Simulation summary

Compound & Case & Theory & C rise (t = 51.16 fs) [Å] & C rise (t = 66.25 fs) [Å] \\
\hline
clean TaC(100) & recoil ejection of C from the surface, T = 0 K, cell area A = 0.79 nm², E_recoil = 9.255 eV, outward and ⊥ surface, outermost C bound to 5 substrate Ta atoms, single trajectory & r2SCAN molecular dynamics & 3.55 & 4.08 \\